DFT results

Crystal; Symmetry; Case; Method; Volume per atom [Å³/atom]
MgZn₃O₄; Cm; -; DFT (PBEsol); 12
Na₂NF; P6̄m2; at 5 GPa; PET-OMat-S (machine-learned potential); 13
HgMg₃S₂Se₂; P3m1; -1% biaxial strain in the (11-20) plane; DFT (PBEsol); 25
RbO; P6₃/mmc; -; MACE-MPA-0 (machine-learned potential); 23
NiCu; Cmmm; -; MEAM (force field); 11
AlBAs2; P-6m2; -; DFT-LDA; 22
Co₂AgPd; P2/m; +0.5% uniaxial strain along [001]; PET-OMat-S (machine-learned potential); 14
In₃Al₃N₅P; P3m1; -; DFT (PBEsol); 14